LaIrSb₂ [#129] by DFT (r2SCAN) → ρ_calc 9.52 g/cc, E_hull (compound itself excluded from the hull) 122 meV per atom, E_coh 4.86 eV per atom, density of states at the Fermi energy 0.51 per eV per atom
Rb₂TlSn₃F₉ [#158] by DFT (r2SCAN) → ρ_calc 4.75 g/cc, E_hull (compound itself excluded from the hull) 33 meV per atom, E_coh 3.93 eV per atom
rock-salt LaAs [#225] by DFT (r2SCAN) → ρ_calc 5.96 g/cc, E_hull (compound itself excluded from the hull) -270 meV per atom, E_coh 5.24 eV per atom; vs measured: cohesive energy 1039 kJ/mol, or 5.384 eV per atom (heats of formation)
Th2Al [I4/mcm] by DFT (r2SCAN) → ρ_calc 9.63 g/cc, E_hull (compound itself excluded from the hull) -6 meV per atom, E_coh 5.41 eV per atom, density of states at the Fermi energy 0.97 per eV per atom; vs measured: density 9.61 g/cm³ (CuAl2 type (C16))
LuCo [#221] by DFT-LDA → ρ_calc 12.35 g/cc, density of states at the Fermi energy 0.58 per eV per atom
Ni₃In₂Se₂ [#166] by r²SCAN+rVV10 → ρ_calc 7.94 g/cc, E_hull (compound itself excluded from the hull) 0 meV per atom, E_coh 4.01 eV per atom, density of states at the Fermi energy 0.53 per eV per atom
K₂PdCl₄ [#123] by DFT (PBE) → ρ_calc 2.50 g/cc, E_hull (compound itself excluded from the hull) -54 meV per atom, E_coh 3.02 eV per atom; vs measured: density 2.67 g/cm³ (flotation)
tetradymite-type Sb₂Te₂Se by r²SCAN+rVV10 → ρ_calc 6.18 g/cc, E_hull (compound itself excluded from the hull) -12 meV per atom, E_coh 2.86 eV per atom
KGeAs [#186] by DFT (r2SCAN) → ρ_calc 3.79 g/cc, E_hull (compound itself excluded from the hull) 34 meV per atom, E_coh 2.93 eV per atom
CsNaBe₂Cl₆ [#1] by r²SCAN+rVV10 → ρ_calc 2.50 g/cc, E_hull (compound itself excluded from the hull) 24 meV per atom, E_coh 3.70 eV per atom
Tl₂Pb₂Te₃ [#166] by optB86b-vdW → ρ_calc 8.18 g/cc, E_hull (compound itself excluded from the hull) 29 meV per atom
Rb₃TlF₆ [#148] by DFT (r2SCAN) → ρ_calc 4.56 g/cc, E_hull (compound itself excluded from the hull) 15 meV per atom, E_coh 3.60 eV per atom